{"compound": "ZrSSe", "space_group": "P3m1", "system": "freestanding sheet, N = 2 layers", "method": "PET-MAD-S 1.6+D3(BJ) (machine-learned potential)", "cleavage energy [J/m^2]": 0.35}
{"compound": "WO2", "space_group": "P63/mmc", "system": "freestanding sheet, N = 3 layers", "method": "rev-vdW-DF2", "cleavage energy [J/m^2]": 0.32}
{"compound": "GeBi2Te4", "space_group": "R3m", "system": "freestanding sheet, 1 ML", "method": "LDA", "cleavage energy [J/m^2]": 0.34}
{"compound": "InTe", "space_group": "P63/mmc", "system": "freestanding sheet, 1 ML", "method": "r²SCAN+rVV10", "cleavage energy [J/m^2]": 0.22}
{"compound": "HfSrTe6", "space_group": "Amm2", "system": "freestanding sheet, 1 ML", "method": "PBE+D3(BJ)", "remark": "doubtful", "cleavage energy [J/m^2]": 0.55}
{"compound": "PtS2", "space_group": "P-3m1", "system": "freestanding sheet, N = 3 layers", "method": "MACE-MPA-0+D3(BJ) (machine-learned potential)", "cleavage energy [J/m^2]": 0.64}
{"compound": "BiCaS2F", "space_group": "P4/nmm", "system": "freestanding sheet, 1 ML", "method": "PBE+D3(BJ)", "cleavage energy [J/m^2]": 0.67}
{"compound": "VPBr", "space_group": "P3m1", "system": "freestanding sheet, 1 ML", "method": "PBE+D3(BJ)", "cleavage energy [J/m^2]": 0.55}
{"compound": "GaS", "space_group": "R3m", "system": "sheet, 2 layers", "method": "PET-MAD-S 1.6+D3(BJ) (machine-learned potential)", "cleavage energy [J/m^2]": 0.30}
{"compound": "ordered SnSe1.25S0.75", "space_group": "Cm", "system": "freestanding sheet, 1 ML", "method": "PET-MAD-S 1.6+D3(BJ) (machine-learned potential)", "cleavage energy [J/m^2]": 0.30}
{"compound": "HfSeTe", "space_group": "P3m1", "system": "sheet, 3 layers", "method": "PBE+D3(BJ)", "cleavage energy [J/m^2]": 0.48}
{"compound": "PbBr2", "space_group": "P3m1", "system": "freestanding sheet, N = 2 layers", "method": "rVV10", "cleavage energy [J/m^2]": 0.24}
{"compound": "6H-CdI2", "space_group": "P3m1", "system": "freestanding sheet, N = 2 layers", "method": "PET-OMAD-S+D3(BJ) (machine-learned potential)", "cleavage energy [J/m^2]": 0.37}
{"compound": "InGaSe2", "space_group": "P-3m1", "system": "sheet, 4 layers", "method": "PBE+D3(BJ)", "cleavage energy [J/m^2]": 0.31}
{"compound": "InSbSeTe2", "space_group": "R3m", "system": "freestanding sheet, N = 3 layers", "method": "PET-OMAD-S+D3(BJ) (machine-learned potential)", "cleavage energy [J/m^2]": 0.77}
{"compound": "Pb3CSe", "space_group": "P3m1", "system": "freestanding sheet, N = 2 layers", "method": "rev-vdW-DF2", "cleavage energy [J/m^2]": 0.48}
{"compound": "Bi2Te3", "space_group": "R-3m", "system": "sheet, 2 layers", "method": "PET-MAD-S 1.6+D3(BJ) (machine-learned potential)", "cleavage energy [J/m^2]": 0.33}
{"compound": "TiS2", "space_group": "P-3m1", "system": "freestanding sheet, N = 2 layers", "method": "PBE+D3(BJ)", "cleavage energy [J/m^2]": 0.55}
{"compound": "1T-TiSe2", "space_group": "P-3m1", "system": "sheet, 3 layers", "method": "PBE+D3(BJ)", "cleavage energy [J/m^2]": 0.60}
{"compound": "TaSe2", "space_group": "P63/mmc", "system": "sheet, 3 layers", "method": "PBE+D3(BJ)", "cleavage energy [J/m^2]": 0.58}
{"compound": "ordered W0.5Mo0.5Se2", "space_group": "C2/m", "system": "freestanding sheet, 1 ML", "method": "PBE+D3(BJ)", "cleavage energy [J/m^2]": 0.57}
{"compound": "ordered Hf0.5Zr0.25Ti0.25S2", "space_group": "P2/m", "system": "freestanding sheet, N = 2 layers", "method": "r²SCAN+D3(BJ)", "cleavage energy [J/m^2]": 0.37}
{"compound": "graphite (C)", "space_group": "P63/mmc", "system": "freestanding sheet, N = 4 layers", "method": "rev-vdW-DF2", "cleavage energy [J/m^2]": 0.41}
{"compound": "Sb6STe8", "space_group": "C2/m", "system": "freestanding sheet, N = 2 layers", "method": "PBE+D3(BJ)", "cleavage energy [J/m^2]": 0.44}
{"compound": "Sb2Te3", "space_group": "R-3m", "system": "freestanding sheet, N = 2 layers", "method": "PBE+D3(BJ)", "cleavage energy [J/m^2]": 0.48}
{"compound": "monoclinic InSe", "space_group": "C2/m", "system": "freestanding sheet, N = 2 layers", "method": "PBE+D3(BJ)", "cleavage energy [J/m^2]": 0.51}
{"compound": "SnHfS4", "space_group": "C2/m", "system": "freestanding sheet, 1 ML", "method": "PBE+D3(BJ)", "cleavage energy [J/m^2]": 0.34}
{"compound": "BN", "space_group": "P-6m2", "system": "freestanding sheet, 1 ML", "method": "r²SCAN+rVV10", "cleavage energy [J/m^2]": 0.36}
{"compound": "ZrSeTe", "space_group": "P3m1", "system": "freestanding sheet, N = 4 layers", "method": "PBE+D3(BJ)", "cleavage energy [J/m^2]": 0.52}
{"compound": "BiSbTe3", "space_group": "R3m", "system": "freestanding sheet, N = 2 layers", "method": "PET-MAD-S 1.6+D3(BJ) (machine-learned potential)", "cleavage energy [J/m^2]": 0.35}
{"compound": "ZnPbO2", "space_group": "P4mm", "system": "freestanding sheet, N = 2 layers", "method": "rVV10", "cleavage energy [J/m^2]": 0.53}
{"compound": "1T-PtSSe", "system": "freestanding sheet, N = 2 layers", "method": "optB88-vdW", "cleavage energy [J/m^2]": 0.54}